Simulation summary

| compound | space group | case | method | remark | result |
|---|---|---|---|---|---|
| KDyMo2O8 | Pbcn | - | r2SCAN meta-GGA | - | modulus of the molybdenum nuclear quadrupole coupling e²Qq/h 4.62 MHz; highest NQR transition frequency for Mo 1.34 MHz |
| LaNiN₃ | Cmmm, #65 | - | r2SCAN meta-GGA | - | plasma energy 1.55 eV; rms electron group velocity at E_F 3.46 ×10⁵ m/s; product of resistivity and mean free path 82.6 ×10⁻¹⁶ Ω m²; ω_p,min 0.83 eV; max. plasma freq. 2.29 eV; ρλ product along the best axis 44.4 ×10⁻¹⁶ Ω m² |
| Tb2Ni5C3 | P4/mbm | - | r2SCAN meta-GGA | - | interband imaginary permittivity ε″ at 3 eV 10; interband imaginary permittivity ε″ at 5 eV 7.1 |
| KLiWBr₆ | P-31c, #163 | - | r2SCAN+U+rVV10 | - | tungsten electric field gradient (EFG) asymmetry parameter 0.00; Br-site V_zz 28.0 ×10²¹ V/m²; bromine electric field gradient (EFG) asymmetry parameter 0.31; modulus of the bromine nuclear quadrupole coupling e²Qq/h 209 MHz; highest NQR transition frequency for Br 106 MHz |
| MgTiB₄ | P6/mmm, #191 | - | r2SCAN meta-GGA | metallic, and in good metals electrons carry most of the heat | K/G 1.17; longitudinal sound velocity v_L 10.8 km/s; sound velocity v_T (shear mode) 6.83 km/s; mean sound velocity v_m 7.52 km/s; Debye temperature T_D 1074 K; κ_min 3.1 W/(m·K) |
| GdFeC₂ | Amm2, #38 | - | r2SCAN meta-GGA | - | N(E_F) 0.091 per eV per atom |
| Sc₂Co₃Pt | R-3m, #166 | - | r2SCAN meta-GGA | - | average QTAIM atomic volume of Sc 10.8 Å³; average QTAIM atomic volume of Co 14.5 Å³; average QTAIM atomic volume of Pt 23.2 Å³ |
| MnCrAsO₆ | P4₂nm, #102 | - | r2SCAN+U | - | valence band effective density of states N_v at 300 K 3.7e+20 cm^-3; separation of the two highest valence bands in the VBM spin channel 0.00 eV; magnitude of the VBM offset between spin channels 0.62 eV |
| La₃AlO | Pm-3m, #221 | - | r2SCAN+rVV10 | - | bulk modulus K 73 GPa |
| Mg2Mn3TiS8 | C2/m | - | r2SCAN meta-GGA | - | modulus of the titanium nuclear quadrupole coupling e²Qq/h 13.6 MHz; highest NQR transition frequency for Ti 2.91 MHz |
| Pt₂ScO₆ | P-31m, #162 | - | HSE06 hybrid DFT | - | maximum absolute local magnetic moment on Pt (atomic-sphere integration) 0.15 Bohr magnetons; maximum absolute local magnetic moment on O (atomic-sphere integration) 0.10 Bohr magnetons |
| Sr₃Au₈Bi | R3m, #160 | - | r2SCAN meta-GGA | - | enthalpy of formation -0.55 eV/atom |
| FrMgNiF₆ | Imma, #74 | - | HSE06 hybrid DFT | - | calculated bandgap energy 3.12 eV |
| Na₅PbO₅ | C2/m, #12 | - | r2SCAN meta-GGA | - | calculated bandgap energy 0.00 eV |
| CsNa2SbCl6 | R3 | - | r2SCAN+rVV10 | - | m_n* parallel to the (001) plane 2.2 m₀; electron effective mass along c 5.4 m₀ |
| SrRuRhP₂ | I-4m2, #119 | 99Ru nuclear gamma resonance (NGR) spectrum | r2SCAN meta-GGA | - | δ(Ru) relative to metallic Ru -0.39 mm/s; Ru Mössbauer quadrupole coupling constant e²qQ 0.09 mm/s; Ru-site V_zz 1.19 ×10²¹ V/m²; ruthenium electric field gradient (EFG) asymmetry parameter 0.00 |
| Ra₂CuO₃ | Immm, #71 | - | r2SCAN meta-GGA | - | magnitude of the Cu spin magnetic moment with spin-orbit coupling 0.40 Bohr magnetons |
| BaCaPtO3 | C2/m | - | r2SCAN meta-GGA | - | bulk modulus K 110 GPa |
| MnPO4 | C2/c | - | r2SCAN+U | - | effective hole mass along a direction tilted 12° from the normal to the b–c plane 2.4 m₀; m_h* (12° from c) 3.0 m₀; hole eff. mass (b direction) 3.3 m₀ |
| AgGa6Al5 | C2/m | - | r2SCAN meta-GGA | - | Fermi-level DOS projected onto Ag 4d orbitals (per eV per Ag atom) 0.069; Fermi-level DOS projected onto Ga 4s orbitals (per eV per Ga atom) 0.092; Fermi-level DOS projected onto Ga 4p orbitals (per eV per Ga atom) 0.26; Fermi-level DOS projected onto Al 3p orbitals (per eV per Al atom) 0.17 |
| V₆AuGa | Pm-3, #200 | - | r2SCAN meta-GGA | - | modulus of the gallium nuclear quadrupole coupling e²Qq/h 3.68 MHz; highest NQR transition frequency for Ga 1.84 MHz |
| K2PtSe2 | Immm | - | r2SCAN+rVV10 shifted to the HSE06 gap | - | refractive index in the long-wavelength limit 2.38; electronic contribution to the dielectric constant 5.67; real part of the complex refractive index at 589 nm 2.58; Δn(λ → ∞) 0.686; double refraction for 589 nm light 0.907; direct optical absorption onset E_onset at 1 μm⁻¹ 2.82 eV |
| CaPdGa₃ | I4mm, #107 | - | r2SCAN meta-GGA | - | N(E_F) 0.37 per eV per atom |
| RbLi₃Np₂S₆ | C2/m, #12 | - | HSE06 hybrid DFT | - | calculated minimum vertical gap between the valence and conduction bands 2.17 eV |